Computed values

r²SCAN+rVV10 predicts that HfO2 in the orthorhombic Pbcn structure with 6.25% Y and 6.25% Ta substitution on the cation sublattice (Hf28Y2Ta2O64 SQS supercell, one configuration, matched to the polar phase's (001) plane at -2% biaxial strain, own lowest-energy orientation) has a Bader charge of Y (average) of 2.26 e, a Bader charge of Hf (average) of 2.73 e, a Bader charge of Ta (average) of 3.05 e and a Bader charge of O (average) of -1.36 e.